Formula  Case  Method  Remark  Result
free-standing HfO2 slab (parent phase: tetragonal P42/nmc, orientation: (112), cation layers: 8)  3.6 × 3.6 × 5.2 Å cell setting, each surface with 1 × (2 N in place of 3 O) per 36 Å² cell  r2SCAN+rVV10  not checked against measurements; the film left that phase as it relaxed, and what it became depends on the search  spacing between cation layers 7 and 8 (counted from the face with the higher vacuum level) 1.475 Å
substrate-free ZrO2 film with a thickness of 8 cation layers, cut parallel to the (101) plane of the polar Pca21 crystal  top and bottom surfaces each with 4 adsorbed H2O per 37 Å² cell, polar direction c  r2SCAN+rVV10  not checked against measurements; it may have no barrier to the lower form; only metastable  spacing between cation layers 7 and 8 (counted from the polarization's positive face) 1.866 Å